DFT results

Task: estimate the r²SCAN+rVV10 result for tetragonal NaGa2Br3 [I4/mmm, tetragonal].
Answer: magnitude of the Ga quadrupole coupling constant 4.46 MHz and position of the highest-frequency peak in the gallium NQR spectrum 2.23 MHz

Q: What does r²SCAN+rVV10 give for C12H24Cl2CuN4O18Sr2 [P-1]?
A: The number of 2p electrons per nitrogen atom in filled states is 3.3, the occupied N 2p band centre relative to the VBM is -4.85 eV, the number of 1s electrons per hydrogen atom in filled states is 0.4, the occupied H 1s band centre relative to the VBM is -7.13 eV, the number of 3p electrons per chlorine atom in filled states is 5.7 and the occupied Cl 3p band centre relative to the VBM is -1.61 eV.

Task: estimate the r²SCAN result for tetragonal Zr4PtAl [I422, tetragonal].
Answer: ε_2^inter(3 eV) 12 and ε_2^inter(5 eV) 10

Task: estimate the r²SCAN result for rhombohedral ZnIn3 [R-3m, rhombohedral].
Answer: width of the hyperbolic region 0.00 eV and mean imaginary part of the interband dielectric function from 800 to 2500 nm 24

Task: estimate the r²SCAN+rVV10 result for orthorhombic Ca3AlSb3 [Pnma, orthorhombic].
Answer: number of 3p electrons per aluminum atom in filled states 2.1, number of 5s electrons per antimony atom in filled states 1.7, occupied Sb 5s band centre relative to the VBM -8.99 eV, number of 5p electrons per antimony atom in filled states 4.5 and occupied Sb 5p band centre relative to the VBM -1.99 eV

Task: estimate the r²SCAN+rVV10 result for orthorhombic CsSmMgTe3 [Cmcm, orthorhombic].
Answer: m_e* along a 0.27 m_0, conduction-band effective mass along c 0.91 m_0 and electron effective mass along [010] 1.6 m_0

Task: estimate the r²SCAN result for orthorhombic Pt3Au2In8 [Cmmm, orthorhombic].
Answer: σ_abs/V for a small spherical nanoparticle in water at λ = 400–700 nm 16 μm²/μm³ and σ_abs/V for a small spherical nanoparticle in water at λ = 700–1350 nm 4.1 μm²/μm³

Q: What does r²SCAN give for monoclinic BaZnV2O7 [P21/c, monoclinic]?
A: The C46 is -2.2 GPa.